According to rVV10, SnBr2 [C2/m] (remark: without LO-TO splitting) has a highest zone-center phonon frequency of 153 cm-1. According to PBEsol, MgLaSn [I4/mmm] (remark: without LO-TO splitting) has a highest zone-center phonon frequency of 221 cm-1. According to SevenNet-l3i5 (machine-learned potential), MgHe2TiF6 [Fm-3m] (remark: without LO-TO splitting) has a highest zone-center phonon frequency of 646 cm-1. According to SevenNet-l3i5 (machine-learned potential), Rh3Sn [I4/mmm] (-2% biaxial strain parallel to (100)) (remark: without LO-TO splitting) has a highest zone-center phonon frequency of 193 cm-1. At the r²SCAN level, Rh3PtGa2 [P2/m] (+1% biaxial strain parallel to (001)) (remark: without LO-TO splitting) shows a highest zone-center phonon frequency of 242 cm-1. According to HSE06, Ga3AlP3Sb [Amm2] (cell parameters taken from Ga3AlAs3Sb) (remark: without LO-TO splitting) has a highest zone-center phonon frequency of 351 cm-1. At the PBEsol level, ScYAuAg [F-43m] (remark: without LO-TO splitting) shows a highest zone-center phonon frequency of 184 cm-1. At the HSE06 level, KNa2TlBrCl3 [Pm] (+1.5% biaxial strain in the (001) plane) (remark: without LO-TO splitting) shows a highest zone-center phonon frequency of 160 cm-1.